DFT results

Compound	Space group	Case	Theory	Remark	W_sep(with Sb) − W_sep(pure) per Sb atom for rigid cleavage [eV]	Maximum traction under rigid separation [GPa]	Change in peak cohesive stress (σ_max − σ_max,pure)/σ_max,pure [%]
elemental rhodium	Fm-3m, No. 225	cleavage through a sheet of Sb on Rh sites in the (111) plane, 4.0 Sb per nm² or 1 per 4 primitive cells of the plane, neutral cell, cut between atomic planes 2.19 Å apart	r2SCAN meta-GGA	not checked against measurements	-1.39	28.1	-18.6